[r2SCAN] monoclinic Sr2As2O2TeSe2 [No. 12] (remark: doubtful): m_e* = 0.26 m₀